DFT results

Calculations on orthorhombic Ni₂Al (space group Pnma, orthorhombic) (in the Pd₂Al lattice) with SG4 yield a density of states N(E) averaged over approximately EF ± 0.4 eV of 0.875 states/eV per atom.
With DFT-r2SCAN, we obtain for trigonal ordered In₀.₅Ga₀.₅N (space group P3m1, trigonal) an average volume per atom of 13.5 A^3/atom.
With DFT-HSE06, we obtain for tetragonal MnPtNi₂ (space group P4/mmm, tetragonal) a density of states N(E) averaged over approximately EF ± 0.2 eV of 0.261 states/eV per atom, a spin polarization near the Fermi level of -36.53 % and a max. atomic spin moment ms of 4.038 μB.
With SCAN+rVV10, we obtain for MgAl2SnO6 (space group R3) a theoretical smallest valence-to-conduction band gap at the same k-point of 4.181 eV.